With r2SCAN, we obtain for tetragonal LaYAl2O6 (lanthanum yttrium aluminum oxide) (I-42m, tetragonal) a volume of 10.5 Å³ per atom.